Calculated properties

Formula	Space group	Case	Theory	Calculated energy band gap [eV]
Na2CdGeS4	I-4	-	HSE06	3.44
Ga₂STe₂	Imm2, orthorhombic	-	WC	1.39
Mg₂Sn₂Se₃Te	Cm, monoclinic	-3% biaxial strain in the (100) plane, other dimensions held	HSE06	0.48
Cu-Au-Ag-In compound CuAuAgIn₂	P3m1, trigonal	-	PBEsol	0.00